1. hexafluorobutadiene adsorbed on chlorinated rutile TiO2(110), with 2.6 terminal Cl and 2.6 bridging Cl per nm², coverage 0.87 per nm², intact: r2SCAN+rVV10 surface deformation energy 0.10 eV, adsorbate preparation energy 0.07 eV, interaction energy between the deformed adsorbate and the deformed surface -1.25 eV, dispersion component of the adsorption energy from the nonlocal correlation functional -0.54 eV
2. zinc-blende GaP (F-43m), O on P's site next to interstitial H, charge +2, Cs symmetry, local vibrational mode: the 3rd highest of 4, a bend or wag of H across its bond to O: r2SCAN harmonic vibrational frequency 601 1/cm, harmonic frequency calculated in the 64-atom host supercell with one k-point 602 1/cm, ω$_{harm}$ (defect H → D) 458 1/cm, harmonic vibrational frequency with ¹⁸O substituted for ¹⁶O at the defect O atom 597 1/cm
3. dititanium nitride (Ti$_2$N) (No. 136), palladium dopant on a nitrogen site (PdN): r2SCAN local magnetic moment on Pd 0 Bohr magnetons, relaxation volume 16.2 Å3, nearest Pd–Ti separation 2.16 Å
4. MgO (Fm-3m), N on O's site, charge +4, Cs symmetry, local vibrational mode: the highest of 4: HSE06 at r2SCAN's lattice (remark: its lab check passed, but had no case like this) harmonic vibrational frequency 1094 1/cm